Computed values

Calculations on a freestanding sheet of ordered Zr<sub>0.5</sub>Ti<sub>0.5</sub>Se<sub>2</sub> (ε<sub>biax</sub> = +0.8% in plane) with PET-OMat-S (machine-learned potential) yield a strain energy per atom of 1.099 meV/atom and a mean normal membrane stress (tension positive) of 0.556 N/m.
Calculations on Al<sub>2</sub>GaAs<sub>3</sub> (I-4m2) ((110) biaxial strain, ε = +2%) with LDA yield a strain along the (110) plane normal of -2.029 %.
With HSE06@PBE, we obtain for ordered KCl<sub>0.5</sub>Br<sub>0.5</sub> (R-3m) ((0001) biaxial strain, ε<sub>∥</sub> = +1%, ε<sub>⊥</sub> = 0) a calculated band gap of 5.67 eV.
Calculations on TiNb<sub>2</sub>TaC<sub>4</sub> (P2/m) ((010) biaxial strain, ε = +1.6%) with r2SCAN yield a first-shell Ta bond distance (max.) of 2.244 Å and a strain along the (010) plane normal of -0.875 %.
Calculations on Ge2Sc2Te5 (P-3m1) (+0.75% uniaxial strain along [0001]) with B3LYP yield a calculated minimum direct band gap of 1.575 eV.
Calculations on InB<sub>3</sub>N<sub>4</sub> (C2/m) with r²SCAN+D3(BJ) yield a V/N of 10.4 Å3/atom.
With PBE, we obtain for ordered Cd<sub>0.25</sub>Zn<sub>0.75</sub>O (Amm2) ((001) biaxial strain, ε = +3%) (remark: without LO-TO splitting) an ω<sub>max</sub>(Γ) of 500 cm-1.
Calculations on Sr<sub>2</sub>BiNbO<sub>6</sub> (P4/mmm) with PBE yield a V/N of 15.6 Å3/atom.